First-principles data

* Al2Y (space group Fd-3m), Al on Y's site paired with one Y vacancy: PBEsol (remark: the same calculation in r2SCAN missed its lab check on diffusion in compounds) effective formation energy (stoichiometric crystal at 300 °C) 3.71 eV
* Si(CH3)3(N(CH3)2)* on Mo(110): optB88-vdW//rev-vdW-DF2 (remark: the same calculation in rev-vdW-DF2 missed its lab check on binding energies) harmonic free energy of adsorption at 10 Pa (200 °C) 0.22 eV, harmonic free energy of adsorption at 10 Pa (300 °C) 0.51 eV, harmonic free energy of adsorption at 10 Pa (400 °C) 0.80 eV
* clean amorphous Al2O3 surface, reaction Al* + 3 HCOOH(g) → Al vacancy holding 3 H + Al(HCOO)3(g) at a top Al atom (originally bonded to 3 O), in-plane supercell area: 1.11 nm2: RPBE//r2SCAN+rVV10 (remark: r2SCAN+rVV10 missed its lab check on which materials etch; one patch of a glass that a learned potential made) overall reaction energy per atom removed -2.04 eV
* bare (111)-oriented rhodium surface, C atom (in C2H5; bonded to 2 H and C, and to 2 Rh of the surface) of reacted ZnEt2 (split into C2H5Zn (on Rh) and C2H5 (on Rh)), areal coverage of 1.01 per square nanometer: RPBE ΔSCF on r2SCAN+rVV10 geometries (remark: its lab check passed, but had no case like this; other products may be lower) core-level C 1s binding energy (from the Fermi level, calibrated to one measured line) 283.93 eV